With ωB97M-V//ωB97X-D3(BJ), we obtain for the vapor-phase conversion of MoO2Br2 and BCl3 into MoO2BrCl and BBrCl2 by exchange of ligands (remark: not checked against measurements) an enthalpy change at 298 K from the separated reactants to the singlet activated complex of step 2 of 2 of 46.9 kJ mol⁻¹.
Calculations on the Ag_Hf defect in monoclinic HfO2 (net spin 0 μB at charge +1 and 1 μB at charge 0) with HSE06 hybrid DFT (remark: one charge is never the lowest (negative U); the host also self-traps holes; such energies were too low in their lab check) yield a vertical optical ionization energy, hole to the valence band, initial charge state +1 of 3.04 eV.